{"compound": "ruthenium metal", "space_group": "P63/mmc", "system": "Si on one Ru site paired with F displaced from the center of a second, vacant Ru site, 96-site supercell, 3.23 Å apart, on lattice sites 2.65 Å apart, sharing no host neighbours, F beside 3 Ru", "method": "PBEsol on rescaled r2SCAN geometries", "remark": "the same calculation in r2SCAN missed its lab check on indium's pairs in Cu and Ag; may include binding to the vacancy beside F; the interaction reaches far, so further shells and periodic images may matter", "binding energy (positive for attraction) [eV]": 0.342}